First-principles data

NaFePO₄ (P2₁/c, no. 14) was studied in r²SCAN+U, where its ρ equals 2.90 g/cm^3 and its energy relative to the most stable decomposition products equals 40 meV per atom. In experiments on NaFePO4 (maricite, Pnma), the density is 3.66 g/cm³.
Ga₂AlN₃ (Imm2, no. 44) was studied in r2SCAN meta-GGA, where its ρ equals 5.22 g/cm^3, its energy relative to the most stable decomposition products equals 13 meV per atom and its E_coh equals 4.91 eV/atom.
Within r²SCAN+rVV10, Pb3MgS4 (I4/mmm) is found to have a ρ of 6.60 g/cm^3 and an E_coh of 3.78 eV/atom.
Within r2SCAN meta-GGA, SrSnV₂MoO₁₁ (Cc, no. 9) is found to have a ρ of 4.13 g/cm^3 and an E_coh of 5.64 eV/atom.
Within r2SCAN meta-GGA, NaGaSn₂ (Pna2₁, no. 33) is found to have a ρ of 5.11 g/cm^3, an energy relative to the most stable decomposition products of 49 meV per atom, an E_coh of 2.77 eV/atom and a density of states at the Fermi energy of 0.02 per eV per atom.
Within r2SCAN meta-GGA, Cs₂Au₅In₈ (P-3m1, no. 164) is found to have a ρ of 8.05 g/cm^3, an energy relative to the most stable decomposition products of 45 meV per atom, an E_coh of 2.80 eV/atom and a density of states at the Fermi energy of 0.30 per eV per atom.
NiGe (P4/nmm, no. 129) was studied in r2SCAN meta-GGA, where its ρ equals 8.41 g/cm^3, its E_coh equals 4.41 eV/atom and its density of states at the Fermi energy equals 0.286 per eV per atom.
Within r2SCAN meta-GGA, Tb₅YN₄ (P-3m1, no. 164) is found to have a ρ of 8.37 g/cm^3 and a density of states at the Fermi energy of 0.242 per eV per atom.
Li₈Mg₄Hg₃ZnP₈ (P-4, no. 81) was studied in r2SCAN meta-GGA, where its ρ equals 4.11 g/cm^3 and its E_coh equals 2.71 eV/atom.
Within r²SCAN+rVV10, Pd4Cu2AgH3 (I4mm) is found to have a ρ of 10.36 g/cm^3, an energy relative to the most stable decomposition products of 12 meV per atom, an E_coh of 3.72 eV/atom and a density of states at the Fermi energy of 0.20 per eV per atom.
Ni4SiP7 (R3) was studied in r2SCAN meta-GGA, where its ρ equals 4.90 g/cm^3, its energy relative to the most stable decomposition products equals 76 meV per atom, its E_coh equals 4.27 eV/atom and its density of states at the Fermi energy equals 0.30 per eV per atom.
Within r2SCAN meta-GGA, BaSiN₂ (Cmce, no. 64) is found to have a ρ of 5.27 g/cm^3, an energy relative to the most stable decomposition products of -133 meV per atom and an E_coh of 5.44 eV/atom.